First-principles data

amorphous Si$_{36}$N$_{22}$C$_{28}$H$_{54}$ (SiCN:H, [H] = 39 at.%), reaction Si-N + H2O → Si-OH + H-N of one molecule with one Si-N bond, at one 1.72 Å bond taken as typical, where the attacked silicon bonds to 3 N and 1 C and the departing nitrogen to 1 H and 2 Si, making angles of 118° and 128° with the bond / r2SCAN+rVV10 (remark: the glass is a bond-switching model; other bonds change too; rough, as the saddle's unstable mode wasn't resolved; leaves out any barrier to the bond's final parting) / zero-point energy (ZPE) contribution to the transition state energy, referenced to the isolated molecule and the empty glass 0.12 eV
α-cristobalite SiO2(101) with 4.9 single silanols per nm², F atom (in CF2O; bonded to C; one of 2 alike) of reacted COF2 (turned into CHF2O2 (with OH from the slab, on Si)), coverage 0.61 per nm² / PBEsol ΔSCF on r2SCAN+rVV10 geometries (remark: not checked against measurements; other products may be lower) / chemical shift ΔE$_b$ of the fluorine 1s binding energy relative to fluorine bonded to carbon in COF$_2$ vapour -2.57 eV